Simulation summary

We ran PBE on the (100) facet of C<sub>3</sub>PbSi<sub>2</sub> (#44) (thickness t = 6.5 Å) and found that its electron affinity is 4.75 eV.

When the (10-10) surface of Sc2GaN3 (P-3m1) (8.1 Å film) is calculated with PBEsol, the electron affinity is 3.46 eV.